We ran HSE on the (1 0 0) surface plane of BeZnS2 [Pmn2_1, #31] (10.8 Å slab) and found that its calculated minimum vertical band gap is 4.173 eV. We ran LDA on the (0 0 1) surface plane of Bi3GaO6 [P2_1/c, #14] (12.2 Å slab) and found that its calculated minimum vertical band gap is 2.176 eV. When the (100) surface of KLiZnTe2 [I-4m2] (4.3 Å film) is calculated with HSEsol, the calculated minimum vertical band gap is 2.719 eV. When the (1 0 0) surface plane of NaO [Immm, #71] (12.5 Å slab) is calculated with vdW-DF-C09, the calculated minimum vertical band gap is 1.603 eV. We ran HISS on the (11-20) surface plane of ZnInPS [R3m, #160] (16.0 Å slab) and found that its calculated minimum vertical band gap is 2.510 eV. When MoSi2O6 [C2/c] is calculated with GGA-PBEsol (remark: doubtful: the gap is so narrow that the bands may be crossed or inverted), the calculated minimum vertical band gap is 0.135 eV. When the (1 0 0) surface plane of MgBeZn2O4 [I-42m, #121] (6.6 Å slab) is calculated with HSE, the calculated minimum vertical band gap is 1.901 eV. We ran HISS on Re2SSe2Te [P-1] and found that its calculated minimum vertical band gap is 1.812 eV and its hole effective mass mh* harmonically averaged over directions is 0.742 mₑ. We ran revTPSS on the (010) surface of PbSO3 [P21/m] (5.3 Å film) and found that its calculated minimum vertical band gap is 3.615 eV. When the (0 1 0) surface plane of HgGeSe [P2_1/m, #11] (5.9 Å slab) is calculated with HISS+SOC, the calculated minimum vertical band gap is 1.555 eV. When the (010) surface of AuAgBiSe3 [P21/m] (8.2 Å film) is calculated with r²SCAN, the calculated minimum vertical band gap is 1.048 eV. We ran r2SCAN+D3(BJ) on a sheet of HfPt4S4Se6 [C2/m] (2 layers) and found that its calculated minimum vertical band gap is 1.035 eV. When a 2D sheet of MgGe2I6 [C2/m, #12] (2L) is calculated with LDA, the calculated minimum vertical band gap is 2.316 eV. We ran HSE on the (10-10) surface of Pb4S2SeTe [R-3m] (3.7 Å film) and found that its calculated minimum vertical band gap is 1.093 eV. We ran HISS on a 2D sheet of InAlS3 [Cmc2_1, #36] (layer number N = 1) and found that its calculated minimum vertical band gap is 3.820 eV. When the (1 1 1) surface plane of vacancy-ordered double perovskite Rb2ZrCl6 [Fm-3m, #225] (5.8 Å slab) is calculated with HSE, the calculated minimum vertical band gap is 5.162 eV.